DFT results

1. ferroelectric LiTaO3 (R3c): DFT-PBEsol lowest zone-center optical phonon frequency (negative if imaginary) 140.6 cm⁻¹, direction-averaged optical dielectric constant 5.189, long-wavelength index of refraction (isotropic average) 2.278, Δn (n<sub>e</sub> − n<sub>o</sub>) 0.033 [lab value: electronic permittivity = 4.527 (single crystal, along c, 300 K, polarized infrared reflectivity), refractive index = 2.1834 (single crystal, at 600 nm), size of the birefringence = 0.002 (stoichiometric, negative sign)]
2. Si<sub>2</sub>GeO<sub>6</sub> (C2), ε<sub>biax</sub> = -0.8% in the (010) plane: DFT-PBE lowest zone-center optical phonon frequency (negative if imaginary) 117.2 cm⁻¹
3. rutile TiO<sub>2</sub> (P4<sub>2</sub>/mnm), +2.25% (001) biaxial strain, out-of-plane dimension fixed: GFN1-xTB (tight binding) lowest zone-center optical phonon frequency (negative if imaginary) -191.7 cm⁻¹
4. TlBiTe<sub>2</sub> (R-3m): DFT-PBE lowest zone-center optical phonon frequency (negative if imaginary) 39.56 cm⁻¹
5. KScSn<sub>2</sub>O<sub>6</sub> (Amm2): SevenNet-0+D3(BJ) (machine-learned potential) lowest zone-center optical phonon frequency (negative if imaginary) 37.92 cm⁻¹
6. In<sub>3</sub>Sc<sub>5</sub>N<sub>8</sub> (P3m1): PET-OMAD-S+D3(BJ) (machine-learned potential) lowest zone-center optical phonon frequency (negative if imaginary) 73.73 cm⁻¹
7. NbCoTe2, sheet, -2% biaxial strain in its plane: DFT-PBEsol lowest zone-center optical phonon frequency (negative if imaginary) 50.81 cm⁻¹
8. TaNbV<sub>2</sub>O<sub>10</sub> (Pm): MACE-MPA-0 (machine-learned potential) lowest zone-center optical phonon frequency (negative if imaginary) 53.84 cm⁻¹
9. CdHgTe2 (P3m1): Stillinger-Weber (force field) lowest zone-center optical phonon frequency (negative if imaginary) 45.31 cm⁻¹
10. Ga3AlAs3Bi (Amm2): PET-OMAD-S+D3(BJ) (machine-learned potential) lowest zone-center optical phonon frequency (negative if imaginary) 24.42 cm⁻¹
11. BaAuInAs2 (P3m1): optB88-vdW lowest zone-center optical phonon frequency (negative if imaginary) 38.17 cm⁻¹
12. ScNbC2 (R-3m): PET-OMat-S (machine-learned potential) lowest zone-center optical phonon frequency (negative if imaginary) 182.8 cm⁻¹